As-vacancy defect near the interface between Al2O3 and In0.5Ga0.5As(110), at 7.1 Å into In0.5Ga0.5As off interface 1, the In0.5Ga0.5As (110) upper face bordering Al2O3, with bonds to 2 Ga and 2 In; TASK (remark: one site in one model; shallow levels aren't counted); stable charge with the Fermi level at the VBM of In0.5Ga0.5As: 1 e; stable charge with the Fermi level at the CBM of In0.5Ga0.5As: -1 e